DFT results

compound & symmetry & method & bulk modulus [GPa] \\
\hline
Fe3Au intermetallic & #123 & r2SCAN & 163 \\
ordered Hg0.75Zn0.25Te & #121 & r2SCAN+rVV10 & 45 \\
Ba2Sn2Bi intermetallic & #71 & r2SCAN & 35 \\
La3Ni2Sn3 & Cmcm & r2SCAN & 70 \\
Ca2Zn7Al & P-4m2 & PBEsol & 65 \\
calcium iron oxide Ca4Fe9O17 & #5 & r2SCAN & 153 \\
ordered Mn3Ge0.5Si0.5 & #123 & r2SCAN & 139 \\
Ba2GaSbS5 & #62 & r2SCAN+rVV10 & 34 \\